First-principles data

Calculations on Ta5N6 (P63/mcm) with rev-vdW-DF2 (remark: not checked against measurements) yield a Gibbs formation energy at 200 °C under 1 bar N$_{2}$, from solid Ta, harmonic phonons of -1.020 eV atom⁻¹, a Gibbs formation energy at 300 °C under 1 bar N$_{2}$, from solid Ta, harmonic phonons of -0.967 eV atom⁻¹ and a Gibbs formation energy at 400 °C under 1 bar N$_{2}$, from solid Ta, harmonic phonons of -0.915 eV atom⁻¹.
Calculations on the point defect Si$_\text{i}$ in β-Si$_{3}$N$_{4}$ (energetically preferred configuration in each charge state) with DFT-HSE06 (remark: the spin is unsure; not checked against measurements) yield a (0/+) charge transition level above the VBM of 3.59 eV, a pressure coefficient of ε(+1/0) − E$_{V}$ of 6 meV/GPa and a pressure dependence of the (+1/0) level depth below E$_{C}$, d(E$_{C}$ − E$_{T}$)/dP of 8 meV/GPa.
With PBEsol + Landauer transport, we obtain for H at the (11-21)[1-100] symmetric tilt grain boundary in hcp Ru (interstitial solute, 4.77×10¹⁴ atoms/cm²) (remark: the same calculation in r2SCAN missed its lab check on pure metals' clean boundaries; the solute hardly binds there; the solute's site lies off the boundary plane) a change in specific resistance relative to the clean grain boundary of 0.047 fΩ m², a RA of 0.444 fΩ m², an average reflection probability R of 41.0 % and an area-normalised Landauer conductance, G/A of 0.9224 ×10¹⁵ S/m².
Calculations on a Pca2_1 ZrO$_{2}$ (011) slab in vacuum (8 cation layers) (bulk P along [001], 2 surface oxygen per face per 38 Å² cell replaced, each by 2 fluorine atoms) with r2SCAN+rVV10 (remark: not checked against measurements; it may have no barrier to the lower form; only metastable) yield an interlayer spacing between cation layers 7 and 8 (numbered from the positively polarized surface) of 1.771 Å.
With transition-state theory on rev-vdW-DF2//r2SCAN+rVV10, we obtain for the reaction Hf(OtBu)4 → Hf(OtBu)3* + OtBu* (Hf(OtBu)4 = tetrakis(tert-butoxo)hafnium) at a full inhibitor layer of aniline (bound by aniline → C6H6N* + ½ H2; 5.4 per nm²), less one molecule per cell, on bare (111) face of copper (A = 1.48 nm², P = 10 Pa) (remark: not checked against measurements; a surface atom is drawn up, over an unknown barrier; from a constrained structure, not a true saddle; the inhibitors move aside, over an unknown barrier; with estimated vibrations) a log10(k/s⁻¹) from the adsorbed state at 250 °C of -26.4.
Calculations on the gas-phase dissociation CoCl2(OMe2) → CoCl(OMe2) + Cl with PBE0-D3(BJ)//ωB97X-D3(BJ) (remark: not checked against measurements) yield a ΔE$_{diss}$(0 K) of 3.87 eV.
Calculations on the initial uptake of tricarbonyl(trimethylenemethane)ruthenium after the inhibitor acetic acid (100 Pa; a layer with a one-molecule gap in each cell wherever it stays) on clean W(110) surface versus an a-SiO$_{2}$ surface with 4.1 OH groups per nm² (precursor pressure of 10 Pa) with transition-state theory on r2SCAN+rVV10 (no better than guessing on published processes) (remark: this method missed its lab check on sticking probabilities; first steps on ideal surfaces, not a film's selectivity; one patch of a glass that a learned potential made; the limits are for a further step that takes 1 s or no time; the reference surface relaxed to a lower form; the slab has a lower form; this approach missed its lab check on selectivity; uptake on W(110) is rough) yield a lower bound on the uptake rate on W(110) relative to that on SiO$_{2}$ at 250 °C, as log10 of -12.0 and an orders of magnitude by which uptake on W(110) is faster than on SiO$_{2}$ at 250 °C, upper limit of -9.8.
Calculations on a (111)-oriented SrTiO$_{3}$/SrSnO$_{3}$ perovskite superlattice (alternating layers 3 and 1 cation planes thick, mechanically free) with r2SCAN+rVV10 (remark: not checked against measurements) yield an E$_{form}$ from 0.75 perovskite-type SrTiO$_{3}$ and 0.25 perovskite-type SrSnO$_{3}$ of 34.6 meV per formula unit.
With DFT-HSE06, we obtain for the point defect Co$_\text{i}$ in Si (in the lowest-energy configuration along its migration path) (remark: a rival form or path lies close; the same calculation in r2SCAN missed its lab check) a relaxation volume of the defect with charge 0 of 0.3 Å³.
Calculations on the gas-phase reaction AlH(CH3)Cl → AlH(CH3) + Cl with a collision-limit estimate on r2SCAN-D4//PBE0-D3(BJ) with Lindemann falloff (remark: not checked against measurements) yield a log10 of an upper bound on the rate constant in s⁻¹ at 300 °C, in 100 Pa of N$_{2}$ of -29.1.
With LAK on r2SCAN geometries, we obtain for an O atom (bonded to 3 In; to 3 In and 1 Ga without the defect; 3.32 Å from the defect) at an O vacancy holding one H (charge -1; as H on metal; the missing O was bonded to 3 In and 1 Ga; nearest metals Ga at 1.6 Å, In at 2.2 Å, In at 2.4 Å, In at 2.5 Å and Ga at 3.4 Å) in amorphous indium gallium zinc oxide with an atomic ratio of In:Ga:Zn = 2:1:2 (remark: such values missed their lab check; a learned potential made the glass; it may ionize in a larger cell; metals trap two of the electrons, and in HSE06 such forms are almost never as stable as charge +1; includes a lasting rearrangement of the glass) a C_Q (e²qQ/h) of ¹⁷O of 4.62 MHz.
Calculations on Ir (#225) ((111)[11-2] shear superimposed on a constant hydrostatic tensile stress of 2 GPa, other stress components relaxed, stress and strain relative to the hydrostatic state) with DFT-r2SCAN yield a ΔV/V$_{0}$ at shear strain γ = 1.4% of 0.0 %, a ΔV/V$_{0}$ at shear strain γ = 3.5% of 0.1 %, a ΔV/V$_{0}$ at shear strain γ = 7% of 0.3 % and a ΔV/V$_{0}$ at shear strain γ = 10.5% of 0.6 %.
With r2SCAN+rVV10, we obtain for one Kr atom in standard-density a-SiO$_{2}$ network prepared by the bond-switch technique (at one supercell's bottleneck, ringed by 8 Si and 8 O atoms and centred 2.04 Å from the nearest atom of the empty host, with a closest Kr–O contact of 2.70 Å) (remark: the glass is a bond-switching model) a length of the diffusive jump over the energy barrier of 6.1 Å, a largest shift in position of a glass atom from before to after the hop of 0.1 Å, a ΔE‡ for that one hop from the shallower to the deeper site (coarser settings) of 1.89 eV and an energy barrier for that single jump from its lower-energy side at coarser settings of 1.91 eV.
Calculations on the fcc iridium (111) junction with a 7-atomic-plane hcp titanium (0001) liner (lowest layer named first, shared in-plane supercell holding 16:13:16 surface cells, peak strain 1.8%, angle between close-packed rows across the lower interface 14°, across the upper 14°, metal on the two sides in twinned orientations) with r2SCAN + Landauer transport (remark: this method missed its lab check on sharp joins of pure metals; an idealized interface) yield a RA of 3.97 fΩ m², an average reflection probability R of 88.3 % and an area-normalised Landauer conductance, G/A of 0.2223 ×10¹⁵ S/m².
Calculations on one impact of a neutral 5 eV H atom on fluorinated m-HfO$_{2}$(-111) slab with F coverage of 18.3 nm⁻² (incident along the normal, aimed at a point 0.1 Å from the highest Hf atom, on a line that passes 0.54 Å from F 1.8 Å above the top and 0.10 Å from Hf at the top, slab at 0 K) with r2SCAN molecular dynamics (remark: the total energy wasn't well conserved; one trajectory, not a mean) yield a kinetic energy of the atoms remaining in or on the target in the last MD frame (103 fs) of 0.33 eV, a ΔE$_{pot}$ at end of run (103 fs) of 0.43 eV and an accumulated damping loss E$_{damp}$ to the surrounding solid at the last time step (t = 103 fs) of 0.02 eV.
Calculations on In-site Na in free-standing InSe single layer with DFT-HSE06 (remark: the same atoms are lower as another defect; such sites, shapes and spins missed their lab check) yield a total magnetic moment (spin only) in charge state 0 of 0.0 μB, a d$_{NN}$(Na–Se), q = 0 of 2.78 Å, a Bader (QTAIM) charge of the Na atom, q = 0 of 0.83 e, a total magnetic moment (spin only) in charge state -1 of 1 μB, a d$_{NN}$(Na–Se), q = -1 of 2.75 Å and a Bader (QTAIM) charge of the Na atom, q = -1 of 0.81 e.
With PBEsol on rescaled r2SCAN geometries, we obtain for B migration by the interstitial mechanism in TiSi2 (Fddd) (remark: not checked against measurements) a classical energy barrier to three-dimensional migration (no ZPE) of 1.98 eV and a ZPE-corrected 3D migration barrier (ZPE from r2SCAN) of 1.95 eV.
With HSE06 ΔSCF on r2SCAN geometries, we obtain for a Zn atom (neighbours O at 1.89, 1.93 and 2.14 Å; H at 1.67 Å; nearest metal Zn at 2.80 Å; 1.67 Å from the defect) at an O vacancy holding one H (charge -1; as H on metal; the missing O was bonded to 1 In and 2 Zn; nearest metals Zn at 1.2 Å, In at 1.9 Å, Zn at 2.1 Å, Ga at 3.1 Å and Zn at 3.7 Å) in amorphous InGaZnO4 of low density (5.53 g/cm³) (remark: not checked against measurements; a learned potential made the glass; metals trap two of the electrons, and in HSE06 such forms are almost never as stable as charge +1; includes a lasting rearrangement of the glass; without the cell's charged background, about 0.2 eV higher per unit of positive charge) a XPS chemical shift ΔE$_{b}$ of the Zn 2p level relative to its mean in the defect-free film of 0.14 eV.
With r2SCAN+rVV10 on rescaled r2SCAN geometries, we obtain for carbon trapped by the aluminum vacancy in intermetallic Ni$_{2}$Al$_{3}$ (#164) (the lowest of the inequivalent Al sites, C next to 4 Ni and 1 Al, including the vacancy's formation, C taken from diamond, removed Al referred to the pure element) (remark: not checked against measurements) a dissolution energy neglecting zero-point vibrations of 4.49 eV.
Calculations on intermetallic La$_{3}$Pt$_{4}$ (#148) (DFT-r2SCAN optimised crystal structure) with HSE06 + Boltzmann transport with a constant mean free path (remark: the same calculation in r2SCAN missed its lab check; the mean Hall coefficient's sign depends on the scattering that is assumed) yield a weak-field ordinary Hall coefficient at 295 K with the magnetic field along the a axis of -4.04 ×10⁻¹⁰ m³/C, a low-field ordinary Hall coefficient R$_{H}$ at 295 K for B ∥ c of 4.98 ×10⁻¹⁰ m³/C and a low-field ordinary Hall constant at 295 K, averaged over field directions (positive if hole-like) of -1.03 ×10⁻¹⁰ m³/C.
Calculations on monoclinic P21/c Hf$_{0.5}$Zr$_{0.5}$O$_{2}$ with uncompensated V_O on 1.56% of the O sites (0 GPa, Hf$_{16}$Zr$_{16}$O$_{63}$ quasirandom supercell, single configuration) with DFT-r2SCAN (remark: not checked against measurements) yield a smallest pseudocubic lattice constant of 5.132 Å, an intermediate-length cell edge in the pseudocubic setting of 5.206 Å and a longest edge of the pseudocubic cell of 5.304 Å.
Calculations on the aqueous oxidation of the Si-H bond of Si(NH2)3-H (a cluster model of hydrogen-rich nitride or polysilazane) by H2O2 (pathway other than the lowest located, oxidation via two or more elementary steps, 3 additional waters treated explicitly, 1 molar etchant) with LC-ωPBE-D3(BJ)/SMD//B3LYP-D4 (remark: this method missed its lab check; the vibrations don't confirm a saddle) yield a Gibbs free energy barrier at 25 °C (largest rise from the reactants or any preceding minimum) of 99.8 kJ/mol.
Calculations on the reaction Al(CH2CHCH2)Cl* → Al(CH2CHCH2)* + Cl* on Al/Ni-terminated NiAl(110) with optB88-vdW//rev-vdW-DF2 (remark: this method puts whole depositions too far uphill) yield a Δ$_{r}$E for separately adsorbed species of 0.60 eV.
With CCSD(T)//ωB97X-D3(BJ), we obtain for the gas-phase ion-pair formation e⁻ + GaMe2(iPr) → GaMe(iPr)⁺ + CH3⁻ + e⁻ (remark: not checked against measurements) an E$_{th}$ (thermochemical, 0 K) of 9.01 eV.